Task: estimate the PBEsol result for Ru$_2$Co$_3$Ni$_3$ [P$\bar{4}$m2].
Answer: cell volume per atom 11.1 Å³ per atom

Task: estimate the PBE+D3(BJ) result for HfZrBr4Cl4 [P2] (+1.5% uniaxial strain along [100]).
Answer: E$_{strain}$ 0.536 meV atom⁻¹ and stress along the uniaxial loading direction (positive for tension) 0.448 GPa

Q: What does PBEsol give for a two-dimensional structure of InTe (with the lattice vectors of InSe)?
A: The mean nearest-neighbour (NN) spacing is 2.775 angstrom, the thickness t measured between outermost atomic centres is 3.900 angstrom and the avg. NN distance at the Te site (3 neighbors) is 2.837 angstrom.

Task: estimate the PBE result for a two-dimensional structure of Ga$_4$Te$_2$SeS (-2% uniaxial strain along the shortest lattice vector) (remark: doubtful).
Answer: electron affinity χ 3.83 eV

Task: estimate the PBEsol result for Ag$_2$Li$_2$Ta$_3$NbO$_{12}$ [R3].
Answer: theoretical direct gap E$_g$,dir 2.042 eV

Task: estimate the r²SCAN+D3(BJ) result for rutile SnO2 [P42/mnm] (+1.2% biaxial strain in the (110) plane) (remark: without LO-TO splitting).
Answer: highest phonon wavenumber at q = 0 (without LO–TO splitting) 752 cm⁻¹
As measured, unstrained SnO2 (rutile, P42/mnm) has a highest zone-centre phonon of 776 cm⁻¹ (single crystal, B2g, Raman).

Task: estimate the PBE+D3 result for Na$_2$GeO$_3$ [Cmc2$_1$].
Answer: hole effective mass (harmonic mean over directions) 3.315 m₀

Q: What does rev-vdW-DF2 give for WMo$_3$Te$_8$ [Pmm2] ((010) biaxial strain, ε = +1%)?
A: The distance from Te to its farthest first-shell neighbor is 2.744 angstrom and the out-of-plane strain ε$_⊥$ for the (010) orientation is -0.542 %.